Within HSE06, a C atom (bonded to 3 Si at 1.77 to 1.78 Å; 2.1 Å from the defect's centre; 2.0 Å into the 4H-SiC from the interface) at a Si vacancy (charge -3; spin moment 1 μB; 3.8 Å into the 4H-SiC from the interface) in a stack of SiO2 film on (11-20)-oriented 4H-SiC (remark: one small model of the interface) is found to have a carbon partial atomic charge (IAO scheme, ground state) of -1.21 e.